Simulation summary

[Boltzmann equation in r2SCAN, with Be's mass set to 37.2] ordered BeSe0.5S0.5 (P-4m2), temperature: 300, mass of: Be, mass: 37.2: relative coherence contribution to the lattice thermal conductivity at room temperature (BTE, r2SCAN, one element's mass changed) = 0.18 %, 4-phonon to total scattering rate ratio τ_4ph⁻¹/τ_tot⁻¹ for heat-carrying modes with one element's mass rescaled (phonon BTE, r2SCAN, 300 K) = 5.5 %, phonon MFP at 50% κL accumulation at room temperature from the r2SCAN BTE with the atomic mass of one element modified = 134.8 nm, r2SCAN phonon thermal conductivity in the a direction at room temperature from Boltzmann transport theory with one element's mass artificially altered = 44.90 W/(m·K), b-axis lattice thermal conductivity at room temperature (BTE, r2SCAN) with the atomic mass of one element changed = 44.90 W/(m·K), phonon thermal conductivity in the c direction at room temperature from the BTE with r2SCAN force constants and one element assigned a different mass = 35.90 W/(m·K)
[Boltzmann equation in r2SCAN, with Sb's mass set to 45] ScSbO4 (Pnc2), temperature: 300, mass of: Sb, mass: 45.0: relative coherence contribution to the lattice thermal conductivity at room temperature (BTE, r2SCAN, one element's mass changed) = 2.19 %, 4-phonon to total scattering rate ratio τ_4ph⁻¹/τ_tot⁻¹ for heat-carrying modes with one element's mass rescaled (phonon BTE, r2SCAN, 300 K) = 2.5 %, phonon MFP at 50% κL accumulation at room temperature from the r2SCAN BTE with the atomic mass of one element modified = 55.4 nm, r2SCAN phonon thermal conductivity in the a direction at room temperature from Boltzmann transport theory with one element's mass artificially altered = 18.70 W/(m·K), b-axis lattice thermal conductivity at room temperature (BTE, r2SCAN) with the atomic mass of one element changed = 19.50 W/(m·K), phonon thermal conductivity in the c direction at room temperature from the BTE with r2SCAN force constants and one element assigned a different mass = 19.33 W/(m·K)